Computed values

We ran r2SCAN on a (20-1)-oriented Ga3OsY2 surface in Cm and found that its surface formation energy is 1.1 J/m2.
When the (102) surface of Ag2HgGeSe4 in I-42m is calculated with r2SCAN, the surface formation energy is 0.3 J/m2.